Calculated properties

At the r²SCAN level, tetragonal V3Nb5 intermetallic (#123) shows a density ρ of 7.873 g/cm^3, a mean nearest-neighbour distance of 2.729 Å, an a-axis lattice constant of 3.183 Å, a cell length c of 12.85 Å and a ⟨d⟩ from the Nb site to its 8 NNs of 2.784 Å.